C2Ta2Ti [R-3m, no. 166] | r2SCAN | volume: 12 Å³ per atom
B2C2LiSc [P-3m1, no. 164] | r2SCAN | volume: 8 Å³ per atom